Hg (space group Fm-3m), (111) surface
functional: r²SCAN+rVV10
work function: 4.61 eV
experiment: Hg (solid, R-3m): work function = 4.49 eV

TbAgSe2 (space group Pnma)
functional: r2SCAN meta-GGA
formation energy: -1.43 eV per atom

Zn3V2O8 (space group P-1)
functional: r2SCAN meta-GGA
net magnetic moment: 0.00 μB per atom

Ta2W7 (space group P-1)
functional: r2SCAN meta-GGA
formation energy: -0.08 eV per atom